Simulation summary

Compound  Symmetry  Case  Method  Remark  Result
wolframite indium niobate  -  niobium self-interstitial  HSE06  -  transition level above valence band (+2/+1) 3.47 eV; transition level below conduction band (+2/+1) 1.40 eV; transition level above valence band (+1/0) 3.95 eV; transition level below conduction band (+1/0) 0.93 eV; transition level above valence band (0/-1) 4.30 eV; transition level below conduction band (0/-1) 0.57 eV
MgAs4  P41212  As vacancy, site 8b at 0.02 0.9 0.13  DD-RSH-CAM  further charges may be stable  transition level above valence band (+1/-1) 0.96 eV; transition level below conduction band (+1/-1) 0.51 eV
chalcopyrite BeSiN2  I-42d  C on N's site  HSE06  -  transition level above valence band (+2/+1) 0.47 eV; transition level below conduction band (+2/+1) 4.40 eV; transition level above valence band (+1/0) 0.84 eV; transition level below conduction band (+1/0) 4.03 eV; transition level above valence band (0/-1) 2.12 eV; transition level below conduction band (0/-1) 2.75 eV
tetragonal rutile stannic oxide  -  complex of indium incorporated on the tin sublattice and an oxygen vacancy defect  HSE06  at or just beyond a band edge in HSE06  transition level above valence band (+1/-1) 2.84 eV; transition level below conduction band (+1/-1) 0.00 eV